Calculated properties

compound  space group  system  functional  result
Cd5HgS3Se3  Cm  Ga_Cd (site 1 of 5), 1 in 15  DFT-HSE06  substitutional energy 0.82 eV
hafnium tungsten iridium oxide Hf2WIrO8  Cmm2  -  DFT-HSE06  theoretical band-gap energy 0.00 eV
BiSbSeTe2  -  nanosheet  DFT-r2SCAN  E_f -0.25 eV/atom
Ni3In4  C2/m  (110) surface, 11.6 Å film  DFT-PBEsol  density of states within about 0.2 eV of the Fermi energy 0.606 states/eV per atom